crystal; space group; case; theory; surface energy γ [J/m²]
BiInTe2; R-3m; (21-34) surface; r2SCAN+rVV10; 0.42